Simulation summary

formula, space group, case, theory, strain normal to the (001) plane [%]
Al2 Ge1 Se1, I-42d, -0.8% biaxial strain in the (001) plane, HSE06, 0.718
Ta1 W5, P4/mmm, +2% biaxial strain in the (001) plane, r²SCAN, -1.627
Mn2FeAl3, P4/mmm, -2% biaxial strain in the (001) plane, PBEsol, 2.786
O4 Ta1 Ti1, I-4m2, +0.8% biaxial strain in the (001) plane, r²SCAN, -1.067
Fe1 Pt3, I4/mmm, +1.5% biaxial strain in the (001) plane, PBEsol, -1.831
Ba1 Mo1 S4, I41/a, +2.4% biaxial strain in the (001) plane, HSE06, -2.507
chalcopyrite CdSnP2, -, -1.5% biaxial strain in the (001) plane, HSE06, 1.669
I1 S4 Ti2 Y1, P4/mmm, -2% biaxial strain in the (001) plane, r²SCAN, 1.756